DFT results

C$_{20}$H$_{20}$S$_{2}$ in P$\bar{1}$ | GW (G₀W₀@HSE06) | calculated E$_{g}$^dir: 4.842 eV
Si4Ge3Sn in Pmm2, +4.5% biaxial strain in the (010) plane | DFT-LDA | volume per atom: 23.6 Å³/atom
PbS$_{2}$ in P4$_{2}$/nmc | rVV10 | volume per atom: 27.0 Å³/atom
BiAlS in Cmc2$_{1}$, (001) plane strained biaxially by -1% | SOGGA (remark: doubtful) | strain energy per atom: 1.465 meV per atom
Pb3Se2Te in P31m | DFT (PBEsol) | calculated band gap: 0.90 eV
SnRaLiNaS$_{4}$ in I$\bar{4}$ | PET-MAD-S 1.6 (machine-learned potential) | lowest optical phonon frequency at Γ (imaginary shown as negative): 65.38 cm^-1
Al$_{3}$Ni$_{3}$RuTi in Amm2, uniaxial [100] strain of +0.8% | MS0 | density of electronic states g(E) within roughly 0.2 eV on either side of the Fermi level: 0.602 states/eV per atom
NbWSi$_{4}$C$_{6}$ in P3m1 | SevenNet-0 (machine-learned potential) | formation energy: -0.06 eV atom⁻¹